DFT results

compound  system  method  remark  result
H-terminated Si(001)-(2×1) apart from the reaction site, with one Ge atom in the nearest equivalent top-layer site not bonded to the reaction site  reaction SiHCl3(g) → SiHCl2* + Cl* (dissociative adsorption) at the two atoms of one dimer (bare Si and bare Si), A = 2.36 nm² per surface cell  transition-state theory on rev-vdW-DF2//r²SCAN+rVV10  r2SCAN+rVV10 missed its lab check on barriers  log10 of the rate constant of crossing the barrier in s⁻¹ (from the adsorbed state, 800 °C) 10.9; log10 of the rate constant of crossing the barrier in s⁻¹ (from the adsorbed state, 1000 °C) 11.0
monoclinic Hf0.5Zr0.5O2, space group P21/c, doped with gadolinium (6.25% of cation sites) and containing 1.56% compensating oxygen vacancies  epitaxially strained to the (111) plane of the polar phase at +3% biaxial strain, in its own lowest-energy orientation, single Hf15Zr15Gd2O63 SQS  r²SCAN+rVV10  not checked against measurements  mean static permittivity (at fixed strain) 19.6; static permittivity normal to the film (at fixed strain, with its long axis at about 55° to the film's normal, its twofold axis at about 55° to the film's normal and the normal within its obtuse angle) 19.6; mean optical permittivity 4.77; lowest principal static permittivity (at fixed strain) 16.4; middle principal static permittivity (at fixed strain) 20.5; highest principal static permittivity (at fixed strain) 21.8